Computed values

Q: What does r2SCAN give for ZrNb2Al4 (space group I4/mmm)?
A: The calculated VBM–CBM gap is 0.00 eV.